Simulation summary

crystal; space group; case; functional; remark; result
C2Ge3Si4Sn (010); Cm, no. 8; film thickness 5.5 Å; GGA-PBEsol; -; "average nearest-neighbor distance 2.046 Å; slab thickness d between the centres of the outermost atoms 4.699 Å; shortest interatomic distance d_min 1.773 Å"
CoRh (11-20); P-6m2, no. 187; film thickness 9.3 Å; MACE-MPA-0 (machine-learned potential); -; E_surf 2.38 J m-2
Al10NbW; P312, no. 149; Zr_Nb defect, 1 of 4 replaced; r2SCAN meta-GGA; doubtful; mean density of states in a window of roughly ±0.4 eV centred on E_F 0.314 states/eV per atom
GaAlP2; P3m1; (11-20) surface, 5.7 Å film; GGA-PBEsol; -; E_vac − E_CBM 4.63 eV
zinc blende MgO; -; -; r2SCAN meta-GGA; -; lattice parameter a 4.558 Å
CuNi2O4; Fd-3m, no. 227; Va_Ni× defect, 28-atom cell, chemical potentials of the pure elements; GGA-PBEsol; doubtful; ΔE_f 2.99 eV
B2TaTi; R-3m, no. 166; -; GGA-PBE; -; "mean density of states in a window of roughly ±0.2 eV centred on E_F 0.370 states/eV per atom; average Fermi velocity 6.512 10⁵ m/s"
C2SiTa; R3m, no. 160; Va_Ta× defect, 28-atom cell, chemical potentials of the pure elements; GGA-PBEsol; -; ΔE_f 3.79 eV